First-principles data

## Ag1 Cu1 Pd2(1 1 0) [P4/mmm]
r2SCAN+rVV10 results
surface energy: 1.84 J/m2

## Ba4 Cu5 O14 Sb1 Sm2(1 0 1) [P4/mbm]
DFT (r2SCAN) results
surface energy: 1.20 J/m2

## Be11 Pt1 Se12 [Fdd2]
DFT (r2SCAN) results
volume: 24.1 Å³/atom

## CuPSe2 [P21/c]
hybrid DFT (HSE06) results
calculated least direct gap: 1.68 eV
calculated band gap with spin-orbit coupling: 1.25 eV

## Ba10 O11 Ru1 [Immm]
DFT (r2SCAN) results
volume: 20.3 Å³/atom

## Bi1 Se1 Te1 [C2/m], gap: HSE06, wavelength: 589, thickness: 500
HSE06 (with r2SCAN's spin-orbit coupling added) results
calculated band gap with spin-orbit coupling: 0.53 eV
calculated excess of the least direct gap over the band gap with spin-orbit coupling: 0.02 eV

## BiCoGeO5 [Pbam]
r2SCAN+U results
bulk modulus: 184 GPa

## Ge1 Pd3 Sn2 [P21/c]
DFT (r2SCAN) results
net moment: 0.00 μB/atom